Computed values

Within GGA-PBEsol, a neutral La vacancy in a sheet of LaHI2 (64-atom cell) is found to have a computed widest band gap in the vicinity of the Fermi level of 2.053 eV and a computed gap between the highest occupied and lowest unoccupied levels of 0.381 eV.

When undoped BeO (P63mc) is measured, the band gap is 10.6 eV. A neutral interstitial helium atom (He_i) in beryllia (P63/m, no. 176) (36-atom cell) was studied in HSE06 hybrid DFT, where its computed widest band gap in the vicinity of the Fermi level equals 8.741 eV and its computed gap between the highest occupied and lowest unoccupied levels equals 8.741 eV.

Within rev-vdW-DF2, Pb6SSe3Te2 (P4mm, no. 99) is found to have a computed widest band gap in the vicinity of the Fermi level of 0.427 eV and a computed gap between the highest occupied and lowest unoccupied levels of 0.427 eV.

Within HSE06 hybrid DFT, ordered Sc0.375In0.125Al0.5N (Pm, no. 6) is found to have a computed widest band gap in the vicinity of the Fermi level of 3.931 eV and a computed gap between the highest occupied and lowest unoccupied levels of 3.931 eV.

Within HSE06 hybrid DFT, a manganese-for-germanium substitution (Mn_Ge) (6-fold site) in germanium(IV) nitride (I41/amd, no. 141) (1 in 12) is found to have a computed widest band gap in the vicinity of the Fermi level of 2.414 eV, a computed gap between the highest occupied and lowest unoccupied levels of 2.414 eV, a total magnetic moment per cell of 3 μ_B and a highest spin magnetic moment among all atomic sites of 3.109 μ_B.

SrNa2O2 (P-3m1, no. 164) was studied in r²SCANh, where its computed widest band gap in the vicinity of the Fermi level equals 4.163 eV and its computed gap between the highest occupied and lowest unoccupied levels equals 4.163 eV.

N5S5Cl (C2/c, no. 15) was studied in DFT-LDA, where its computed widest band gap in the vicinity of the Fermi level equals 1.331 eV and its computed gap between the highest occupied and lowest unoccupied levels equals 1.331 eV.

Within MS2, a 2D form of PtVSe4 is found to have a computed widest band gap in the vicinity of the Fermi level of 0.699 eV and a computed gap between the highest occupied and lowest unoccupied levels of 0.699 eV.

Within HSE06 hybrid DFT, hexagonal perovskite barium nickelate is found to have a computed widest band gap in the vicinity of the Fermi level of 3.138 eV and a computed gap between the highest occupied and lowest unoccupied levels of 3.138 eV.

Within HSE06 hybrid DFT, Bi substituting for Mg in Mg3HgS4 (P-43m) (1 in 12) is found to have a computed widest band gap in the vicinity of the Fermi level of 2.258 eV and a computed gap between the highest occupied and lowest unoccupied levels of 0.000 eV.

Na3VO3S (R3c) was studied in rMGGAC, where its computed widest band gap in the vicinity of the Fermi level equals 3.647 eV and its computed gap between the highest occupied and lowest unoccupied levels equals 3.647 eV.

A neutral hydrogen self-interstitial (H_i) in RuLaNaH6 (F-43m, no. 216) (72-atom cell) was studied in r²SCAN+D3(BJ)-ATM, where its computed widest band gap in the vicinity of the Fermi level equals 2.499 eV and its computed gap between the highest occupied and lowest unoccupied levels equals 0.000 eV.